AlIn$_{2}$GaP$_{3}$Sb (Pm) / vdW-DF3-opt1 / volume 25.0 Å³ per atom